Computed values

Crystal & Symmetry & Case & Theory & Lowest ω$_{opt}$(Γ) (< 0 if imaginary) [1/cm] \\
\hline
niobium sulfide NbS$_{2}$ & P6$_{3}$/mmc & same cell size and shape as NbSe$_{2}$ & rVV10 & 11.30 \\
BeCd$_{3}$Se$_{2}$Te$_{2}$ & Pmm2 & same cell size and shape as BeHg$_{3}$Se$_{2}$Te$_{2}$ & PET-OMat-S+D3(BJ) (machine-learned potential) & 25.44 \\
AuCu$_{4}$In intermetallic & F$\bar{4}$3m & - & HSEsol & 67.07 \\
Ge$_{3}$SSe$_{2}$ & C2/c & - & PET-OMAD-S (machine-learned potential) & -93.70 \\